At the r2SCAN+rVV10 level, Ta(NMe2)5 adsorbed on chlorinated rutile TiO2(110), with 2.6 terminal Cl and 2.6 bridging Cl per nm² (adsorbed as the whole molecule, 0.87 per square nanometre) (remark: the gap nearly closes, so it's sensitive to the cell and method) shows a total Bader charge summed over the adsorbate atoms, net of nuclear charge of 0.65 e, an adsorbate-induced shift of the vacuum level of -2.05 eV and an absolute value of the Hirshfeld magnetic moment on the adsorbate of 0.65 μ_B.

At the r2SCAN+rVV10 level, Co(CO)3(NO) adsorbed on Si(100)-(2×1), with one Cl on each dimer atom (coverage 0.85 per nm², intact) shows a total Bader charge summed over the adsorbate atoms, net of nuclear charge of 0.00 e and an adsorbate-induced shift of the vacuum level of 0.04 eV.

At the r2SCAN+rVV10 level, N2O on a (2×1)-O overlayer at threefold hollows on Mo(110), θ_O = 1/2 ML (adsorbed as the whole molecule, 0.89 per square nanometre) (remark: at best metastable, as a reacted form is lower in r2SCAN+rVV10) shows a total Bader charge summed over the adsorbate atoms, net of nuclear charge of -1.34 e and a work function change upon adsorption of 0.44 eV.

According to rev-vdW-DF2, Rh(CH2CHCHCH2)Cp adsorbed on Rh(211) precovered with 11.2 H per nm² (supercell area of 1.78 nm²) has a q_Bader(ads) of -0.02 e, an adsorption-induced work function change of -1.07 eV and a highest harmonic vibrational frequency of the adsorbate of 3131 cm^-1.

At the rev-vdW-DF2 level, CHCHCHCC adsorbed on Al-terminated RuAl(100) shows a q_Bader(ads) of -3.49 e, a work function change upon adsorption at one adsorbate per 1.07 nm² of 0.52 eV and a highest harmonic vibrational frequency of the adsorbate of 2985 cm^-1.

At the r2SCAN+rVV10 level, BF3 on a β-Si3N4(0001) substrate with OH and NH areal densities of 6.0 and 6.0 nm⁻², respectively (adsorbed as the whole molecule, 0.67 per square nanometre) (remark: the surface is metastable, as it has a lower form; a bond of the surface opens) shows a total Bader charge summed over the adsorbate atoms, net of nuclear charge of -0.09 e and an adsorbate-induced shift of the vacuum level of 0.34 eV.

According to rev-vdW-DF2, SiH2Cl2(ads) on (Co,Si)-terminated CoSi(100) with Cl preadsorbed at 8.5 nm⁻² (supercell area of 1.17 nm²) (remark: the surface itself rearranges; it may split as it lands) has a q_Bader(ads) of 0.01 e, an adsorption-induced work function change of -0.24 eV and a highest harmonic vibrational frequency of the adsorbate of 2219 cm^-1.

At the r2SCAN+rVV10 level, GeH4(ads) on surface-fluorinated monoclinic-phase HfO2(-111) with 18.3 F per 100 Å² (adsorbed as the whole molecule, 0.76 per square nanometre) (remark: the surface is metastable, as it has a lower form) shows a total Bader charge summed over the adsorbate atoms, net of nuclear charge of 0.08 e and an adsorbate-induced shift of the vacuum level of -0.40 eV.

At the rev-vdW-DF2 level, SiH2CH3 adsorbed on Ru(0001) (remark: a bond is so stretched that an adsorbate may be little more than its pieces) shows a q_Bader(ads) of 0.33 e, a work function change upon adsorption at one adsorbate per 1.02 nm² of -0.59 eV and a highest harmonic vibrational frequency of the adsorbate of 3034 cm^-1.

At the r2SCAN+rVV10 level, GaEt3 adsorbed on α-quartz SiO2(0001) with 9.7 geminal silanols per nm² (coverage 0.70 per nm², intact) shows a total Bader charge summed over the adsorbate atoms, net of nuclear charge of -0.01 e and an adsorbate-induced shift of the vacuum level of 0.05 eV.

At the rev-vdW-DF2 level, atomic O adsorbed on Sc/Si-terminated ScSi(010) (axes c < a < b) (remark: the program warned about an electronic state) shows a q_Bader(ads) of -1.22 e, a work function change upon adsorption at one adsorbate per 1.16 nm² of 0.41 eV and a highest harmonic vibrational frequency of the adsorbate of 492 cm^-1.

At the rev-vdW-DF2 level, Al(C2H5)3F adsorbed on IrAl(110) exposing both Al and Ir atoms (remark: a bond is so stretched that an adsorbate may be little more than its pieces) shows a q_Bader(ads) of -0.10 e, a work function change upon adsorption at one adsorbate per 1.02 nm² of -0.76 eV and a highest harmonic vibrational frequency of the adsorbate of 3017 cm^-1.